Calculated properties

| Compound | System | Method | Remark | Result |
|---|---|---|---|---|
| bare cubic TaN(100), distorted | intact adsorbed HfI4, coverage 0.65 per nm² | r²SCAN on r²SCAN+rVV10 geometries | the thin slab distorts; the surface is metastable, as it has a lower form | adsorbate-modified work function 3.65 eV |
| amorphous ternary oxide containing indium and zinc in a mole ratio of 1 to 1 | Zn atom (bonded to 4 O; 3.41 Å from the defect) at interstitial H (charge -1; as H on metal; nearest metals In at 1.8 Å, In at 1.9 Å, Zn at 2.9 Å, Zn at 3.0 Å and Zn at 3.2 Å) | r2SCAN meta-GGA | such values missed their lab check; a learned potential made the glass; usually not the lowest form at this charge | ⁶⁷Zn quadrupolar coupling constant C_Q 23.4 MHz; quadrupole asymmetry parameter η 0.50 |
| (001)Ge/HfO2 structure | O atom (bonded to 3 Hf at 2.05 to 2.20 Å; 3.4 Å from the defect's centre; 1.9 Å into the amorphous HfO2 from the interface) at a Ge dangling bond (backed by three Ge) (charge -1; 0.2 Å into the Ge from the interface) in a stack | PBEsol ΔSCF on HSE06 geometries | atoms' shifts narrowly missed their lab check; one small model of the interface; includes a wider rearrangement of the stack | XPS binding-energy shift of O 1s from the same atom's defect-free value 0.18 eV; initial-state part of the defect-induced O 1s BE shift (same atom, with vs. without the defect) 0.20 eV; final-state term of ΔEB(O 1s) relative to the same atom in the defect-free model -0.02 eV |
| TiCl4/SiH4 thermal ALD of Ti5Si3 (TiCl4 dosed first) on Si/Ti-terminated Ti5Si3(0001) | doses: 10 Pa for 2 s then 100 Pa for 10 s, with 5 s purges | a mean-field microkinetic model on RPBE//rev-vdW-DF2 (worse than guessing on published processes) | this model missed its lab check; some by-products' volatility is assumed; no growth of Ti5Si3; that may be false, as this functional puts deposition too far uphill | net Si gain per ALD cycle at a substrate temperature of 100 °C 0.00 atoms/nm²; net Ti gain per ALD cycle at a substrate temperature of 100 °C 0.00 atoms/nm² |
| silicon–hydrogen bond scission in SiH(OH)2-H on reaction with HF2⁻ under aqueous conditions | explicit solvation by 3 further H2O, 1 mol dm⁻³ etchant, by an associative mechanism | ωB97M-V/SMD//B3LYP-D4 | this method missed its lab check | gas-phase electronic term ΔE‡_gas of the Gibbs energy of activation at 25 °C -63.1 kJ mol⁻¹; implicit-solvent correction to the activation free energy at 25 °C 62.1 kJ mol⁻¹; zero-point energy contribution to the Gibbs free energy of activation at 25 °C 5.0 kJ mol⁻¹; finite-temperature enthalpy correction to the Gibbs free energy barrier (without ZPVE) at 25 °C -1.2 kJ mol⁻¹; activation entropy term −TΔS‡ at 25 °C 50.6 kJ mol⁻¹ |
| a-In–Ga–Zn–O with cation ratio In:Ga:Zn = 2:3:1 | O atom (bonded to 1 In, 1 Ga and 1 Zn; 2.82 Å from the defect) at an O vacancy (charge 0; the missing O was bonded to 2 In and 1 Ga; nearest metals Ga at 1.5 Å, In at 1.7 Å, In at 2.5 Å, Ga at 2.8 Å and Zn at 3.1 Å) | HSE06 on r²SCAN geometries | such values missed their lab check; a learned potential made the glass | ¹⁷O QCC (C_Q) 6.05 MHz |
| diffusion of the interstitial H along the coincidence interface of Pnma NiSi(010) with two sheets of graphene | surface cell ratio 4:21, relative rotation 12.6°, residual graphene strain 2.4% / 1% | RPBE+D4 | the same calculation in r2SCAN missed its lab check; an idealized interface | Em along [100] 0.71 eV; Em along [00-1] 0.71 eV; migration barrier along the easiest direction, referenced to bulk 0.34 eV; migration barrier in the easiest direction minus the bulk's, plus the segregation energy -1.03 eV |
| amorphous Ga-Zn oxide (Ga:Zn = 1:1) | O atom (bonded to 1 Ga and 3 Zn; 3.96 Å from the defect) at an O vacancy (charge 0; the missing O was bonded to 2 Ga and 1 Zn; nearest metals Zn at 1.4 Å, Ga at 1.7 Å, Ga at 3.0 Å, Ga at 3.1 Å and Ga at 3.4 Å) | LAK on r²SCAN geometries | such values missed their lab check; a learned potential made the glass | ¹⁷O QCC (C_Q) -2.45 MHz |
| gaseous MoO2(Me-amd)2 | name: bis(N,N'-dimethylacetamidinato)dioxomolybdenum | G0W0@ωB97X-D3(BJ)//ωB97X-D3(BJ) | not checked against measurements | electron binding energy of occupied level 13, numbered downward from the highest with degenerate levels taken together 13.2 eV; electron binding energy of occupied level 14, numbered downward from the highest with degenerate levels taken together 13.6 eV; electron binding energy of occupied level 15, numbered downward from the highest with degenerate levels taken together 13.9 eV; electron binding energy of occupied level 16, numbered downward from the highest with degenerate levels taken together 14.2 eV; electron binding energy of occupied level 17, numbered downward from the highest with degenerate levels taken together 14.6 eV; electron binding energy of occupied level 18, numbered downward from the highest with degenerate levels taken together 14.8 eV |
| antipolar o-HfO2 (001) film (Pbca, freestanding, 6 cation layers thick) | orientation referred to a 10.0 Å × 5.2 Å × 5.0 Å cell, uncovered faces, each 52 Å² cell containing 2 Al in place of central-layer Hf plus 1 O vacancy | r²SCAN+rVV10 | not checked against measurements; the doped film is only metastable | dopant solution energy with corundum Al2O3 and monoclinic HfO2 as reservoirs 1.473 eV per Al; size of the change in the vacuum-level discontinuity caused by doping 0.42 eV |
| amorphous ternary oxide containing gallium and zinc in a mole ratio of 1 to 2 | Ga atom (bonded to 4 O; 3.48 Å from the defect) at an O vacancy with one H 2.8 Å away (charge -1; as H on metal; the missing O was bonded to 3 Ga; the metals nearest to the vacant site are Ga at 1.5 Å, Ga at 1.6 Å, Ga at 2.5 Å, Zn at 3.3 Å and Zn at 3.7 Å) | LAK on r²SCAN geometries | such values missed their lab check; a learned potential made the glass; metals trap two of the electrons, and in HSE06 such forms are almost never as stable as charge +1 | C_Q (e²qQ/h) of ⁷¹Ga 11.0 MHz |
| reactant-side complex (gas-phase protolysis, MoO2(CH3O)Cl + CH3OH → MoO2(CH3O)2 + HCl) | singlet state | r²SCAN-D4//ωB97X-D3(BJ) | not checked against measurements | enthalpy relative to the separated reactants at 298 K -48.0 kJ mol⁻¹ |
| a Ga vacancy with added H near the interface of Al2SiO5 on GaN(0001) | 3.5 Å into the GaN from interface 1, the Ga face, (0001), of GaN against Al2SiO5 | HSE06 hybrid DFT | one site in one model; not checked against measurements | binding energy of H (positive for bound) referenced to the H interstitial 5.1 Å deep in GaN, EF at the conduction-band minimum of GaN 3.69 eV |
| LaF3(0001) | ligand transfer F* + AlCl(CH3)2 → Cl* + AlF(CH3)2, which hands Cl to a top La atom (originally bonded to 9 F; already with 1 Cl in place of as many F), 1.33 nm² cell | RPBE//r²SCAN+rVV10 | r2SCAN+rVV10 missed its lab check on barriers; a higher saddle may lie on the way; a lower path may exist; a more strongly bound state lies off this path; other bonds change too; the ligand ends on another atom; the products lie above the transition state; the saddle covers only part of the step; the saddle may be that of another motion | overall activation energy with desorption included, taken as the largest climb from any state to a later one 0.49 eV |
| a-In–Ga–Zn–O with cation ratio In:Ga:Zn = 2:1:3 | O atom (bonded to 2 In, 1 Ga and 1 Zn; 3.89 Å from the defect) at an O vacancy (charge +2; the missing O was bonded to 3 In and 1 Zn; nearest metals In at 2.1 Å, In at 2.4 Å, In at 2.7 Å, Zn at 2.8 Å and Zn at 3.4 Å) | HSE06 on r²SCAN geometries | such values missed their lab check; a learned potential made the glass; includes a lasting rearrangement of the glass | ¹⁷O QCC (C_Q) 2.58 MHz |
| defect complex of an oxygen vacancy and an added fluorine atom near the a-HfO2/a-SiO2 heterointerface | 5.5 Å from interface 1 on the amorphous HfO2 side | HSE06 hybrid DFT | one site in one model; not checked against measurements | binding energy of F relative to interstitial F at 4.7 Å into the amorphous HfO2, positive for bound, EF at the a-HfO2 CBM -0.82 eV |
| aqueous-phase intermediate of Si-Ge bond breaking in cluster Si(GeH3)(OH)2-GeH3 (SiGe model) by H2O | 1 further explicit water, in pure water, direct path with no adduct; at this point: with the bond broken and a new group on the center | B3LYP-D4/C-PCM | - | Si–Ge_LG distance (LG: leaving group) 4.202 Å |
| a-In–Ga–Zn–O with cation ratio In:Ga:Zn = 10:1:1 | Zn atom (bonded to 4 O at 1.93 to 2.19 Å), pristine, quenched model 7 | r²SCAN with semicore states | such values missed their lab check; a learned potential made the glass | ⁶⁷Zn quadrupolar coupling constant C_Q 27.2 MHz |
| α-CaF2 | Nb_Ca | HSE06 hybrid DFT | less sure for a partly filled d or f shell; the host's gap may be too narrow | trap level Et − Ev (3+/2+) 3.48 eV; trap depth Ec − Et (3+/2+) 5.96 eV; trap level Et − Ev (2+/1+) 4.68 eV; trap depth Ec − Et (2+/1+) 4.76 eV; trap level Et − Ev (1+/0) 8.08 eV; trap depth Ec − Et (1+/0) 1.37 eV |
| fluorine substituting for oxygen in amorphous indium gallium zinc oxide (In:Ga:Zn = 1:1:2) | 4-fold O site, pre-defect distances 1.97/2.07 Å to Zn and 2.13/2.29 Å to In | r2SCAN meta-GGA | a learned potential made the glass; not checked against measurements; one site in one model | Fermi level, counted upwards from the conduction band minimum, at which the ion takes two electrons and parts into a neutral O vacancy and a distant ion (charge +1) 0.73 eV |
| isolated Ta⁰–Hg⁰ atom pair | Φ = V/VC, with VC the bare-nucleus Coulomb repulsion, lowest electronic state found | scalar-relativistic r²SCAN | not checked against measurements | ratio of the interatomic potential to the unscreened nuclear Coulomb repulsion at 0.45 Å 0.0412; ratio of the interatomic potential to the unscreened nuclear Coulomb repulsion at 0.5 Å 0.0321; ratio of the interatomic potential to the unscreened nuclear Coulomb repulsion at 0.6 Å 0.0196; ratio of the interatomic potential to the unscreened nuclear Coulomb repulsion at 0.7 Å 0.0126; ratio of the interatomic potential to the unscreened nuclear Coulomb repulsion at 0.8 Å 0.00832; ratio of the interatomic potential to the unscreened nuclear Coulomb repulsion at 0.9 Å 0.00558 |
| Si3N4/GaN (polar faces) | Si atom (bonded to 3 N at 1.71 to 1.79 Å; 1.6 Å from the defect's centre; 4.4 Å into the amorphous Si3N4 from the interface at the Ga face (0001) of GaN) at an N vacancy (charge +1; 3.4 Å into the amorphous Si3N4 from the interface at the Ga face (0001) of GaN) in a stack | HSE06 ΔSCF | atoms' shifts narrowly missed their lab check; one small model of the interface; the frozen core made Si's shifts 12% too large in test molecules | XPS binding-energy shift of Si 2p from the same atom's defect-free value 0.15 eV |
| gaseous MoCl5(thf) | name: pentachloro(tetrahydrofuran)molybdenum | binary-encounter-Bethe (BEB) theory on Hartree-Fock orbitals with an ωB97M-V threshold | not checked against measurements; its ionization threshold is unsure | k_ion (Maxwellian electrons, kBT = 2 eV) 4.4e-16 m³/s; k_ion (Maxwellian electrons, kBT = 3 eV) 4.3e-15 m³/s; k_ion (Maxwellian electrons, kBT = 5 eV) 3.3e-14 m³/s; k_ion (Maxwellian electrons, kBT = 10 eV) 1.9e-13 m³/s |
| amorphous In-Ga-Zn oxide (In:Ga:Zn = 3:2:1) | O atom (bonded to 2 In and 1 Ga; 3.16 Å from the defect) at an O vacancy (charge 0; the missing O was bonded to 1 In and 2 Ga; nearest metals In at 1.7 Å, Ga at 1.8 Å, Ga at 2.6 Å, Ga at 3.1 Å and In at 3.8 Å) | HSE06 on r²SCAN geometries | such values missed their lab check; a learned potential made the glass | ¹⁷O QCC (C_Q) 4.21 MHz |